Simulation summary

compound & space group & case & method & remark & result \\
\hline
aqueous complexation of [Fe(H$_{2}$O)$_{6}$]³⁺ with the dianion C$_{2}$O$_{4}$²⁻ yielding [Fe(C$_{2}$O$_{4}$)(H$_{2}$O)$_{4}$]⁺ plus 2 H$_{2}$O & - & ligand, in any protonation state: oxalate & PBE0-D3(BJ)/SMD//B3LYP-D4 with 12 explicit outer waters & the same calculation in ωB97M-V/SMD missed its lab check; the method's mean absolute error on like measurements is 2.2 log units & decadic logarithm of the complexation constant at 25 °C 11.2 \\
formation of the FeO⁺/Cl⁻ ion pair in electron collisions with free FeOCl molecules & - & - & B2GP-PLYP-D3(BJ)//ωB97X-D3(BJ) & not checked against measurements; a ground state's spin is unsure & 0 K thermochemical threshold energy 9.04 eV \\
hydroxylated α-Al$_{2}$O$_{3}$ substrate, (0001) face, bridging OH site density 15.3 nm⁻² & - & reaction O-H* + ZrCl4 → O-ZrCl3* + HCl (first ligand exchange), 1.37 nm² cell & r²SCAN+rVV10 & not checked against measurements & reactant adsorption energy (negative if bound) -2.69 eV; energy of the separated products relative to the separated reactants, at the best site found -1.80 eV \\
WC & No. 187 & vacancy-assisted Mn migration, on C's site, paired with a vacancy of C, rich limits set by the pure elements or spontaneous vacancies, ignoring other compounds & r2SCAN meta-GGA & this method missed its lab check; diffusion in real samples may be far faster & E$_{a}$ for diffusion, equilibrium c$_{v}$, W-rich 5.50 eV; E$_{a}$ for diffusion, equilibrium c$_{v}$, C-rich 5.96 eV \\
the gas-phase reaction Sc(NiPr2)3 → Sc(NiPr2)2 + NiPr2 & - & - & PBE0-D3(BJ) & - & length of the Sc-N bond to the dissociating ligand before dissociation 2.035 Å; total Wiberg-Mayer bond order to the dissociating ligand 0.80; relaxed bond force constant k$_{relaxed}$ for the bond that dissociates 212 N/m; total Bader charge of the departing ligand in the reactant complex -0.66 e; electronic bond dissociation energy without fragment relaxation 393 kJ/mol \\
gaseous CClBrI & - & name: bromochloroiodomethyl radical & binary-encounter-Bethe (BEB) theory on Hartree-Fock orbitals with an ωB97M-V threshold & not checked against measurements & total ionisation cross section σ$_{ion}$ for 8 eV electrons 0.00398 Å²; total ionisation cross section σ$_{ion}$ for 10 eV electrons 0.260 Å²; total ionisation cross section σ$_{ion}$ for 12 eV electrons 0.911 Å²; total ionisation cross section σ$_{ion}$ for 15 eV electrons 2.94 Å²; total ionisation cross section σ$_{ion}$ for 20 eV electrons 6.23 Å²; total ionisation cross section σ$_{ion}$ for 30 eV electrons 10.4 Å² \\
Si & Fd-3m & ordered alloy with C on 1 of 8 Si sites, neutral Si7C cell of symmetry P-43m, in tension along [111], other stresses relaxed & HSE06 on r²SCAN geometries & on a coarse k-mesh that may miss the band edges & energy gap E$_{g}$ at the strain where the r2SCAN stress is largest (top of the filled states to bottom of the empty states, vanishing if the solute adds free electrons or holes) 0.00 eV \\
Al-terminated γ-TiAl(110) with one Ti atom replaced by Si at a depth of 1.3 Å & - & indices of the four-atom cell & RPBE on rescaled rev-vdW-DF2 geometries & the same calculation in rev-vdW-DF2 missed its lab check on pure metals & reaction energy ΔE for host + Si(s) → Si-substituted host + Ti(s) -0.14 eV; impurity segregation energy, E(this site) − E(same site type 4.2 Å deep) -0.17 eV \\
zinc blende Zn0.67Mg0.33O with uncompensated vacancies on 2.08% of the O sites & - & stress-free, one quasi-random Zn32Mg16O47 cell & r²SCAN+rVV10 & - & average Bader charge of Zn 1.23 e; average Bader charge of Mg 1.73 e; average Bader charge of O -1.42 e \\
In-Ga-Zn oxide (amorphous, 3:1:2 metal atomic ratio) & - & O atom (bonded to 2 In, 1 Ga and 1 Zn at 1.87 to 2.34 Å), defect-free, quenched sample 6 & r2SCAN meta-GGA & such values missed their lab check; a learned potential made the glass; the sign means little, as η is near 1 & C_Q(¹⁷O) 2.30 MHz; quadrupolar asymmetry 0.92 \\
amorphous SiO2 with 4.1 OH per nm² & - & reaction O-H* + Ru(tmm)(CO)3 → O-Ru(CO)3(tmm·H)* (Ru(tmm)(CO)3 = tricarbonyl(trimethylenemethane)ruthenium) at a full inhibitor layer of butyltrihydroxysilane (bound by Si(nBu)(OH)3 + H* → SiC4H11O2* + H2O; 2.8 per nm²), 1.45 nm² cell, gas at 10 Pa & transition-state theory on HSE06-D3(BJ)//r²SCAN+rVV10 & not checked against measurements; from a constrained structure, not a true saddle; one patch of a glass that a learned potential made; the slab has a lower form; the true top may be higher; with estimated vibrations & k$_{B}$ T² d ln k/dT for the reaction from the adsorbed state at 250 °C 0.67 eV; log10 k$_{fwd}$ (k$_{fwd}$ in s⁻¹, adsorbed reactant) at 250 °C 5.5; log10 of the reverse rate constant in s⁻¹ at 250 °C 11.4; log10 of the forward rate per site in s⁻¹ at 250 °C, ignoring the reverse reaction -2.5 \\
InGaZnO$_{4}$ & No. 10 & Zn–vacancy defect pair (ZnGa–VO), Ga and Zn ordered in rows, charge +1, on the O site with 2 Ga at 1.88 to 2.15 Å and 2 Zn at 1.97 Å & r2SCAN meta-GGA & - & Bader charge on a single O atom at 3.1 Å from the defect centre -1.29 e; Bader charge on a single O atom at 3.2 Å from the defect centre -1.29 e; Bader charge on a single Zn atom at 3.3 Å from the defect centre 1.34 e; Bader charge on a single Zn atom at 3.4 Å from the defect centre 1.34 e; ⟨q$_{Bader}$⟩ over 2 O atoms at 3.4 Å from the defect centre -1.27 e; ⟨q$_{Bader}$⟩ over 2 Zn atoms at 4.1 Å from the defect centre 1.32 e \\
In-Ga-Zn oxide (amorphous, 3:1:1 metal atomic ratio) & - & In atom (bonded to 5 O; 2.23 Å from the defect) at an O vacancy (charge +2; the missing O was bonded to 3 In; nearest metals In at 2.2 Å, In at 2.2 Å, In at 2.7 Å, In at 3.4 Å and In at 3.6 Å) & r2SCAN meta-GGA & not checked against measurements; a learned potential made the glass; includes a lasting rearrangement of the glass; without the cell's charged background, about 0.2 eV higher per unit of positive charge; with the core hole its sign may differ & In 1s BE shift (initial state only) vs. mean In BE of the defect-free film 0.14 eV; ΔE$_{B}$(In 1s, initial state) with respect to the same site in the defect-free cell 0.12 eV \\
amorphous Ga-Zn oxide (Ga:Zn = 1:2) & - & O atom (bonded to 1 Ga and 2 Zn; 2.95 Å from the defect) at interstitial H (charge -1; as H on metal; nearest metals Ga at 1.6 Å, Zn at 1.8 Å, Zn at 2.8 Å, Ga at 2.9 Å and Ga at 2.9 Å) & r2SCAN meta-GGA & not checked against measurements; a learned potential made the glass; usually not the lowest form at this charge; without the cell's charged background, about 0.2 eV higher per unit of positive charge; with the core hole its sign may differ & O 1s BE shift (initial state only) vs. mean O BE of the defect-free film -0.56 eV; ΔE$_{B}$(O 1s, initial state) with respect to the same site in the defect-free cell -0.06 eV \\
oxidative addition reaction Ni(CO)$_{3}$ + CH$_{3}$CH$_{2}$I → Ni(C$_{2}$H$_{5}$)I(CO)$_{3}$ in the gas phase & - & - & ωB97X-D3(BJ) & - & activation entropy ΔS‡ at 298 K and 1 bar for the singlet pathway from isolated reactants -162.8 J/(mol K); ΔZPE‡ (singlet, relative to separated reactants) -0.1 kJ/mol \\
gas-phase dissociation TiCpF3⁺ → TiF3⁺ + Cp & - & - & ωB97M-V//ωB97X-D3(BJ) & not checked against measurements & energy change on dissociation at 0 K 3.07 eV \\
hydroxylated (-111) surface of monoclinic ZrO$_{2}$, with 4.5 bridging OH groups per nm² & - & reaction O-H* + Hf(NMe2)4 → O-Hf(NMe2)3* + HNMe2 (Hf(NMe2)4 = tetrakis(dimethylamido)hafnium) at a full inhibitor layer of butanal (bound by butanal + H* → C4H9O*; 3.0 per nm²), less one molecule per cell,, 1.33 nm² cell & optB88-vdW//r²SCAN+rVV10 & not checked against measurements & ΔE$_{r}$ for forming the adsorbed products from the non-interacting reactants -1.97 eV \\
the gas-phase ligand exchange SiBr4 + AlCl3 → SiBr3Cl + AlBrCl2 & - & - & r²SCAN-D4//ωB97X-D3(BJ) & not checked against measurements & 298 K reaction enthalpy -4.3 kJ/mol \\
isolated MgO(100) slab of 8 cation planes built from the B1 (Fm-3m) phase & - & 2×2 cell, with 2 HCl taken up on each face per 35 Å² cell & r²SCAN+rVV10 & not checked against measurements & surface stress along the 5.92 Å cell edge (tensile positive) 0.88 N/m; surface stress f$_{⊥}$ (perpendicular to the 5.92 Å cell edge, positive for tension) 1.18 N/m; surface shear stress magnitude along the 5.92 Å cell vector 0.08 N/m \\
gas-phase dissociation AlMe2(SiCl3)⁺ (rearranged) → AlMe2⁺ + SiCl3 & - & - & ωB97M-V//ωB97X-D3(BJ) & not checked against measurements & energy change on dissociation at 0 K 0.93 eV \\
YCI & C2/m & r2SCAN structure, axes b < a < c & r²SCAN + SOC & without dispersion, so weakly bound layers or chains may lie too far apart & ρ$_{0λ}$ from the directionally averaged conductivity in the constant-mean-free-path approximation 36.5 ×10⁻¹⁶ Ω m² \\
Nb in place of Ta at the 180° domain wall on (11-20) in R3c LiTaO3 & - & the Y wall, charge 0, defect at (0.5, 0.5, 0.5) of the non-polar parent's rhombohedral cell, one defect per 81 Å² of wall & r²SCAN on r²SCAN+rVV10 geometries & not checked against measurements & energy barrier for the domain wall to step through the defect in the easier direction 0.139 eV; activation energy for the domain wall to step through the defect (harder direction) 0.139 eV; overall activation energy for the domain wall to cross the defect, easier direction 0.171 eV; overall DW propagation barrier across the defect site (harder direction) 0.172 eV; activation energy for motion of an equal area of pristine domain wall 0.116 eV \\
monoclinic (P21/c) HfO2 with Se on 6.25% of the anion sites & - & stress-free, Hf32O60Se4 cell & r2SCAN meta-GGA & not checked against measurements & calculated E$_{g}$ (counting any defect levels) 3.45 eV \\
amorphous Ga-Zn-O with Ga:Zn = 1:5 & - & Zn atom (neighbours O at 1.97, 1.98, 1.99 and 2.00 Å; nearest metal Zn at 2.74 Å; 4.61 Å from the defect) at an O vacancy (charge +1; the missing O was bonded to 1 Ga and 2 Zn; nearest metals Ga at 1.8 Å, Zn at 1.9 Å, Zn at 2.0 Å, Zn at 3.2 Å and Ga at 3.2 Å) & LAK on r²SCAN geometries & a learned potential made the glass; this form is never the stable one in HSE06 & site-projected s spin magnetisation (PAW sphere) 0.002 electrons; α minus β p-electron population in the atom's PAW sphere 0.003 electrons; d contribution to the atomic spin moment inside the PAW sphere 0.002 electrons \\